Simulation summary

formula  system  theory  Cl 3p character of the orbital vacated on vertical ionization [%]  √⟨r²⟩ of the orbital emptied upon vertical ionization [Å]
gaseous LaCl3(OMe2)  name: trichloro(dimethyl ether)lanthanum  ωB97M-V//ωB97X-D3(BJ)  96  2.8